Q: What does r2SCAN give for As replacing Ge (As_Ge) (site 2 of 8) in ordered Sn₀.₂₅Si₀.₂₅Ge₀.₅ (space group No. 156) (1 of 24 replaced)?
A: The lattice constant a is 4.114 Å, the c-axis lattice parameter is 27.28 Å, the doped-site bond distance d_avg, averaged over the 4 nearest neighbours is 2.653 Å and the relative change in mean atomic volume is 0.372 %.

Task: estimate the PBEsol result for the neutral Al vacancy (V_Al) in ordered In₀.₅Al₀.₅P₀.₅Sb₀.₅ (space group No. 11) (32-atom host supercell).
Answer: density of electronic states g(E) within roughly 0.4 eV on either side of the Fermi level 0.371 states/eV per atom